Simulation summary

We ran DFT (PBE) on monoclinic Ga3NPAs (Cm) (+2% (001) biaxial strain) and found that its mean density of states in a window of roughly ±0.2 eV centred on E_F is 0.010 states/eV per atom. We ran DFT (PBEsol) on rhombohedral As2FeAlSe6 (R3m) and found that its mean density of states in a window of roughly ±0.2 eV centred on E_F is 0.510 states/eV per atom. We ran DFT (r2SCAN) on tetragonal PtNi3Al4 (P4/mmm) (applied [001]–[110] shear of +5.4%) and found that its mean density of states in a window of roughly ±0.2 eV centred on E_F is 0.392 states/eV per atom, its elastic strain energy is 12.84 meV per atom and its τ_shear is 6.382 GPa. When cubic Zr3NbC4 (Pm-3m) is calculated with PW91, the mean density of states in a window of roughly ±0.2 eV centred on E_F is 0.228 states/eV per atom.